{"formula": "ordered PbZr0.5Ti0.5O3", "sg": "R3m, rhombohedral", "case": "substitutional selenium on the oxygen site (SeO), on the 9b site with 1 Ti + 1 Zr neighbours at a mean 2.05 Å", "xc": "HSE", "closest selenium–oxygen distance, charge state +6 [Å]": 1.72, "distance of the Se atom from the lattice site, charge +6 [Å]": 2.09, "closest selenium–titanium distance, charge state 0 [Å]": 2.39, "distance of the Se atom from the lattice site, charge 0 [Å]": 0.26}